{"compound": "TiSi2", "space_group": "Fddd", "system": "interstitial S, another low site, S takes a site of Si and pushes that atom out, S next to 5 Ti and 6 Si, host Si displaced off the lattice sites, 0.04 Å from the nearest ideal Si site", "method": "r2SCAN meta-GGA", "vibrational energy ħω of S in the fixed host (lowest of three modes) [meV]": 28, "vibrational energy ħω of S in the fixed host (middle of three modes) [meV]": 29, "vibrational energy ħω of S in the fixed host (highest of three modes) [meV]": 36}
{"compound": "aqueous conversion of [Co(C5H7NO4)(H2O)3] (octahedral, quartet, ligand bound by 1 amine N and 2 carboxyl O) to [Co(C5H7NO4)(H2O)5] (octahedral, quartet, ligand bound by 1 carboxyl O)", "system": "balanced by liquid water; ligand, in any protonation state: L-glutamate", "method": "LC-ωPBE-D3(BJ)/SMD//B3LYP-D4 with no outer waters", "remark": "not checked against measurements", "standard Gibbs energy change at 25 °C [kJ/mol]": 50.4}
{"compound": "MnCl2 (10-14)", "system": "top Mn atom (originally bonded to 5 Cl) carrying 1 CNCH3, 1.58 nm² surface cell", "method": "r²SCAN+rVV10", "Bader charge of the Mn atom [e]": 1.43, "total Bader charge of the ligands [e]": 0.06, "outward displacement of the Mn atom [Å]": 0.38, "length of the Mn atom's shortest bond to the surface [Å]": 2.43, "number of the Mn atom's remaining bonds to the surface": 3}
{"compound": "surface-bound AlI on aluminum-terminated Ni2Al3(10-11)", "method": "optB88-vdW//rev-vdW-DF2", "remark": "the same calculation in rev-vdW-DF2 missed its lab check on binding energies", "harmonic free energy of adsorption at 10 Pa (200 °C) [eV]": -1.08, "harmonic free energy of adsorption at 10 Pa (300 °C) [eV]": -0.83, "harmonic free energy of adsorption at 10 Pa (400 °C) [eV]": -0.58}
{"compound": "monolayer HfSe2 on a polar monolayer of CuBiP2Se6", "system": "√3×√3 on 1×1 cells, rotated by 30°, the polar layer strained to fit, the polar layer's dipole towards HfSe2, which lies on its side with the Cu", "method": "optB86b-vdW", "remark": "not checked against measurements; sensitive to the choice of valence shells", "interlayer binding energy [meV/Å²]": 21.98, "interlayer spacing between the facing atomic planes [Å]": 3.110}
{"compound": "cyclo[C(CHCH3)CHCHCHCH] adsorbed on Ir(111) precovered with 3.9 N per nm²", "system": "surface cell area 1.03 nm²", "method": "rev-vdW-DF2", "net Bader charge on the adsorbate [e]": -0.05, "work function change on adsorption [eV]": -1.23, "highest harmonic wavenumber of the adsorbate [cm-1]": 3106}
{"compound": "Br loss from SiBr2Cl2* to give SiBrCl2* and Br* on the Si-terminated (210) facet of HfSi (axis convention b < c < a)", "method": "RPBE//rev-vdW-DF2", "remark": "not checked against measurements", "reaction energy (each species adsorbed separately) [eV]": -1.99}
{"compound": "InGaZnO4 (IGZO)", "space_group": "P2/m", "system": "complex formed by O-site N and a Zn-on-Ga antisite, ordered-cation cell, O site, neighbours 2 Ga + 2 Zn, d_avg = 1.99 Å, M = 2 μB (q = +2), M = 1 μB (q = +1), metastable at q = +2", "method": "HSE06 + one-dimensional multiphonon theory", "remark": "one charge is never the lowest (negative U); other routes probably dominate; such values missed their lab check badly, and real capture can be far faster", "direct multiphonon capture cross-section at 300 K (electron capture at charge +2) [cm²]": 2.8e-15, "direct multiphonon capture cross-section at 150 K (electron capture at charge +2) [cm²]": 3.5e-15, "direct multiphonon capture cross-section at 450 K (electron capture at charge +2) [cm²]": 2.4e-15, "direct multiphonon capture coefficient at 300 K (electron capture at charge +2) [cm³/s]": 6.5e-08, "activation energy of the capture cross-section near 300 K (electron capture at charge +2) [eV]": -0.01, "direct multiphonon capture cross-section at 300 K (hole capture at charge +1) [cm²]": 1.4e-19}
{"compound": "layered hexagonal Zn0.67Mg0.33O with Ga donors on 4.17% of the cation sublattice and compensating metal-site vacancies on 2.08% of it, flat layers imposed", "system": "stress-free, Zn29Mg16Ga2O48 SQS supercell, one configuration", "method": "r²SCAN+rVV10", "volume per cation site [Å³]": 22.10, "c/a ratio": 1.258}
{"compound": "decomposition of surface-bound H2O to surface-bound OH and H on Ru(10-15) with 5.9 coadsorbed C2H5 per nm²", "system": "surface cell area 1.35 nm²", "method": "harmonic transition-state theory on rev-vdW-DF2", "remark": "this method missed its lab check on clean surfaces' barriers; the layer has a lower arrangement that the search missed; the search may have missed a lower arrangement of the layer", "log10 of the forward rate constant in s⁻¹ (200 °C)": 7.0, "log10 of the forward rate constant in s⁻¹ (300 °C)": 7.9, "log10 of the forward rate constant in s⁻¹ (400 °C)": 8.4}
{"compound": "H_i near the Si3N4/GaN interfaces (polar faces of GaN)", "system": "3.7 Å into the GaN from interface 1, the Ga face, (0001), of GaN against Si3N4, bonded to 1 N at charge +1, bonded to 2 Ga at charge -1, Fermi level at the VBM of GaN, against H2 molecules", "method": "HSE06 hybrid DFT", "remark": "one site in one model; not checked against measurements", "formation energy (charge +1) [eV]": -0.77}
{"compound": "Al1 Os1", "space_group": "Pm-3m", "system": "vacancy-mediated Ta diffusion, Ta substituting for Os together with an Os vacancy as the initial state, whose lowest-energy solute-vacancy complex places Ta on an Al site", "method": "RPBE on r²SCAN geometries", "remark": "the same calculation in r2SCAN missed its lab check; an upper bound", "activation energy of diffusion at a fixed vacancy concentration [eV]": 2.46}
{"compound": "a single Co adatom on Cu(100) with Au in a quarter of its top layer", "method": "RPBE", "remark": "not checked against measurements; the added element's arrangement is assumed", "hopping diffusion barrier in the easiest direction [eV]": 0.600}
{"compound": "gaseous NO3", "system": "name: the neutral radical of the nitrato ligand", "method": "binary-encounter-Bethe (BEB) theory on G0W0 levels//ωB97X-D3(BJ)", "remark": "not checked against measurements", "total electron-impact ionization cross section at 200 eV [Å²]": 5.14, "total electron-impact ionization cross section at 500 eV [Å²]": 3.32, "total electron-impact ionization cross section at 1000 eV [Å²]": 2.09}
{"compound": "gaseous H2S", "system": "name: hydrogen sulfide", "method": "binary-encounter-Bethe (BEB) theory on G0W0 levels//ωB97X-D3(BJ)", "remark": "not checked against measurements", "total electron-impact ionization cross section at 100 eV [Å²]": 4.35, "total electron-impact ionization cross section at 200 eV [Å²]": 3.25, "total electron-impact ionization cross section at 500 eV [Å²]": 1.81, "total electron-impact ionization cross section at 1000 eV [Å²]": 1.07}
{"compound": "bare α-Al2O3(1-102)", "system": "ordered monolayer of the sulfonic acid C18H38O3S (R-SO3H → RSO3* + H*, R = octadecyl, H* on a surface anion)", "method": "BEEF-vdW on rev-vdW-DF2 geometries", "remark": "not checked against measurements; a small difference, which magnifies errors", "reaction energy per added molecule (on going from 2.74 to 4.11 per nm², negative if favourable) [eV]": -3.6}